Calculated properties

crystal  space group  functional  computed E_CBM − E_VBM in the gapped spin channel [eV]
BaFeF6  R-3m  r2SCAN+U  3.58